First-principles data

We ran r2SCAN shifted to the HSE06 gap on LiBi3O4At2 [Amm2] and found that its refractive index at 589 nm (along a) is 2.92, its refractive index at 589 nm (along b) is 2.94 and its refractive index at 589 nm (along c) is 2.66. When LuAgO$_{2}$ [P6$_{3}$/mmc, No. 194] is calculated with r2SCAN shifted to the HSE06 gap, the refractive index at 589 nm (across c) is 2.20 and the refractive index at 589 nm (along c) is 2.11. When Ag$_{2}$TeBr$_{6}$ [R-3, No. 148] is calculated with r2SCAN shifted to the HSE06 gap + spin-orbit coupling, the refractive index at 589 nm (across c) is 2.77 and the refractive index at 589 nm (along c) is 2.65. We ran r2SCAN+rVV10 shifted to the HSE06 gap on Ce$_{2}$At$_{3}$Br$_{3}$ [P-6, No. 174] and found that its refractive index at 589 nm (across c) is 2.18 and its refractive index at 589 nm (along c) is 2.24. When SnMo$_{5}$O$_{8}$ [P2$_{1}$/c, No. 14] is calculated with r2SCAN+U shifted to the HSE06 gap, the refractive index at 589 nm (at 7° from c) is 2.81, the refractive index at 589 nm (along b) is 3.00 and the refractive index at 589 nm (nearly perpendicular to the bc plane) is 3.09. When PbCd$_{2}$CoF$_{8}$ [P2/m, No. 10] is calculated with r2SCAN+U shifted to the HSE06 gap, the refractive index at 589 nm (at 24° from a) is 1.70, the refractive index at 589 nm (along b) is 1.71 and the refractive index at 589 nm (at 27° from c) is 1.71. We ran r2SCAN+rVV10 shifted to the HSE06 gap on Bi(HSeO3)(SeO3) [Cmc21] and found that its refractive index at 589 nm (along a) is 1.98, its refractive index at 589 nm (along b) is 1.84 and its refractive index at 589 nm (along c) is 1.89. We ran r2SCAN shifted to the HSE06 gap on BaAgInF$_{6}$ [P312, No. 149] and found that its refractive index at 589 nm (across c) is 1.49 and its refractive index at 589 nm (along c) is 1.48.